Calculated properties

Calculations on a C atom (in C9H24HfN3; bonded to 3 H and N; one of 3 alike) of the adsorbed product of the step Hf(NEtMe)4 → Hf(NEtMe)3* + NEtMe* on wurtzite (B4) ZnO with a bare (10-10) surface (adsorption density 0.75 nm⁻²) with r²SCAN ΔSCF on r²SCAN+rVV10 geometries (remark: not checked against measurements; the product may have lower forms) yield a core-level shift of C 1s, referenced to C bonded to 3 H and N in isolated Hf(NEtMe)4, mean of 4 such atoms of -0.02 eV, an initial state contribution to the C 1s XPS shift relative to C bonded to 3 H and N in Hf(NEtMe)4 vapour, mean of 4 such atoms of 1.12 eV and a final-state part of the C 1s binding-energy shift vs. the mean of 4 C atoms bonded to 3 H and N in gas-phase Hf(NEtMe)4 of -1.14 eV.
With DD-RSH-CAM, we obtain for Na on Al's site in Al7BN8 (Cm) (an ordered alloy, on the 4b site with 4 N neighbours at a mean 1.90 Å) (remark: this charge state isn't settled) a nearest-neighbour Na–N distance, charge state -1 of 2.16 Å, an off-center distance of the Na dopant, charge state -1 of 0.11 Å, a nearest-neighbour Na–N distance, charge state -2 of 2.13 Å and an off-center distance of the Na dopant, charge state -2 of 0.10 Å.
With RPBE//rev-vdW-DF2, we obtain for the elementary step Al(N(CH3)2)Cl* → Al(N(CH3)2)* + Cl* on Al-terminated D0_23 ZrAl3(110) a forward activation barrier from the adsorbed reactant of 0.59 eV.
Calculations on an O atom (bonded to 2 Ga; 2.87 Å from the defect) at an O vacancy holding one H (charge -1; as H on metal; the missing O was bonded to 2 In, 1 Ga and 1 Zn; nearest metals Ga at 2.1 Å, In at 2.1 Å, Zn at 2.5 Å, In at 2.5 Å and In at 3.6 Å) in a-InGaZnO (In:Ga:Zn = 3:2:1) with r²SCAN (remark: not checked against measurements; a learned potential made the glass; metals trap two of the electrons, and in HSE06 such forms are almost never as stable as charge +1; includes a lasting rearrangement of the glass; without the cell's charged background, about 0.2 eV higher per unit of positive charge; with the core hole its sign may differ) yield an O 1s binding energy shift without final-state effects, relative to the O average in the defect-free film of -0.20 eV and an initial-state contribution to the O 1s binding energy shift, referenced to the same atom with no defect present of -0.19 eV.
Calculations on layered hexagonal (held flat) AlN with Hf on 6.25% of the cation sites and compensating vacancies on 2.08% of the cation sites (clamped to the wurtzite phase's (0001) plane at +2% biaxial strain, one quasi-random Al44Hf3N48 cell) with r²SCAN (remark: not checked against measurements) yield a ΔE relative to the wurtzite film of 230.7 meV per formula unit.
With ωB97X-D3(BJ), we obtain for the TS for the homogeneous vapor-phase exchange of ligands that converts NbI5 and SiCl4 into NbClI4 and SiCl3I (via the spin-singlet route) an imaginary frequency magnitude of 59 cm⁻¹ and a net Hirshfeld charge on the first reactant moiety of 0.15 e.
Calculations on interstitial W in wurtzite GaN (P63mc) (charge 0, atom: N with 4 Ga at 1.95 to 1.96 Å, 4.2 Å from the defect) with PBEsol ΔSCF on r²SCAN geometries (remark: such values missed their lab check; metastable, as the same atoms form a lower defect) yield a ΔBE(N 1s) vs. defect-free bulk of 0.14 eV.
With ωB97M-V/SMD//B3LYP-D4 with 12 explicit outer waters, we obtain for the aqueous equilibrium [Ba(C4H4O6)(H2O)6] ⇌ [Ba(C4H4O6)(OH)(H2O)5]⁻ + H⁺ (ligand, in any protonation state: L-tartrate) (remark: this method missed its lab check; the method's mean absolute error on like measurements is 1.6 log units) a negative base-10 logarithm of the acid dissociation constant at 25 °C of 17.7 and a standard Gibbs free energy of reaction at 25 °C of 101.3 kJ mol⁻¹.
Calculations on a Ga atom (bonded to 4 O; 3.85 Å from the defect) at an O vacancy with one H 2.2 Å away (charge -1; as H on metal; the missing O was bonded to 4 In; the metals nearest to the vacant site are In at 1.8 Å, In at 2.0 Å, In at 2.4 Å, In at 2.6 Å and In at 3.7 Å) in a-InGaZnO (In:Ga:Zn = 3:1:1) with r²SCAN (remark: not checked against measurements; a learned potential made the glass; it may ionize in a larger cell; metals trap two of the electrons, and in HSE06 such forms are almost never as stable as charge +1; without the cell's charged background, about 0.2 eV higher per unit of positive charge; with the core hole its sign may differ) yield a Ga 1s binding energy shift without final-state effects, relative to the Ga average in the defect-free film of 0.38 eV and an initial-state contribution to the Ga 1s binding energy shift, referenced to the same atom with no defect present of 0.01 eV.
With rev-vdW-DF2, we obtain for adsorbed SiH3 on the Si-terminated tetragonal-phase WSi2(112) slab with a preadsorbed CO coverage of 9.6 nm⁻² (periodic surface cell of 1.24 square nanometres) (remark: the surface itself rearranges; the layer rearranges into a lower form than its reference; an adsorbed state may be short-lived; the layer has a lower arrangement that the search missed; the search may have missed a lower arrangement of the layer; may include a further rebuilding of the surface; the layer is metastable) a d_min(Si_ads-Si_surf) of 2.39 Å and an internal Si-H bond length of the adsorbate of 1.49 Å.
Calculations on interstitial H (H_i) diffusion in cubic CoSi (P213) (tunneling neglected, 1 bar H2, assuming a dilute solution and no compound formation) with r²SCAN+rVV10 + harmonic transition-state theory on rescaled r²SCAN geometries and vibrations (remark: not checked against measurements; one hop wasn't confirmed by a DFT saddle, so a barrier may be higher) yield a log10 P (permeability in atoms/m/s, T = 100 °C) of -5.9, a log10 P (permeability in atoms/m/s, T = 400 °C) of 5.3 and a log10 P (permeability in atoms/m/s, T = 800 °C) of 10.6.
With r²SCAN ΔSCF, we obtain for the metal atom (of those within 4 Å) whose 1s level changes most at interstitial H (charge +1) in amorphous In-Ga oxide (In:Ga = 2:1) (remark: not checked against measurements; a learned potential made the glass; some sites include a lasting rearrangement of the glass) a 1-standard-deviation spread of the Ga 2p XPS chemical shift over the 14 sites at which that atom is gallium of 0.16 eV and a 1-standard-deviation spread of the In 3d XPS chemical shift over the 19 sites at which that atom is indium of 0.24 eV.
With r²SCAN on HSE06 geometries, we obtain for Sc on Si's site in 3C-SiC (F-43m) (3C polytype, charge 0, spin 1/2, about C3v symmetry, nucleus: Si with 4 C at 1.87 to 1.88 Å, 1.87 Å from the atom with the most spin, mean of 3 alike) a N↑ − N↓ in the atom's Voronoi cell of 0.000 electrons.
Calculations on the W_Hf–N_O center in HfZrO4 (Pc) (polar orthorhombic phase, Hf and Zr in alternate (001) planes, charge +3, on the O site with 2 Hf at 2.04 to 2.13 Å and 1 Zr at 2.17 Å, atom: O with 1 N at 1.47 Å, 1 Hf at 2.20 Å, 1 W at 2.22 Å and 1 Zr at 2.41 Å, 1.5 Å from the defect) with r²SCAN ΔSCF (remark: such values missed their lab check) yield an O 1s BE shift referenced to the same crystallographic site in the pristine host of 3.03 eV, an O 1s XPS chemical shift vs. the mean of all oxygen sites in the defect-free crystal of 2.81 eV, an O 1s BE shift due to initial-state effects, relative to the same lattice site in the pristine bulk of 3.18 eV and a core-hole screening component of the oxygen 1s XPS chemical shift vs. the same crystallographic site in the defect-free crystal of -0.15 eV.
With transition-state theory on r²SCAN+rVV10, we obtain for the etch step *Al + *OH + HF(g) → *Al-F + H2O(g) (HF turning OH into H2O; once the site has reacted with 1 HF) on bare α-Al2O3(1-102) slab (lateral cell size: 1.22 nm²) (remark: not checked against measurements; a lower path may exist; the products lie above the transition state) a log10 of the elementary-step rate constant in s⁻¹ from the adsorbed state at T = 25 °C of -4.9, a log10 of the elementary-step rate constant in s⁻¹ from the adsorbed state at T = 250 °C of 3.0 and a log10 of the elementary-step rate constant in s⁻¹ from the adsorbed state at T = 600 °C of 7.2.
Calculations on an O atom (neighbours Ga at 1.88 Å (which has 4 O), In at 2.05 Å (4 O), In at 2.13 Å (5 O)) in amorphous In-Ga mixed oxide with a molar In-to-Ga ratio of 1:1 (defect-free quenched configuration #7) with HSE06 ΔSCF on r²SCAN geometries (remark: not checked against measurements; a learned potential made the glass) yield an oxygen 1s core-level binding energy minus its mean value in the film without defects of 0.55 eV.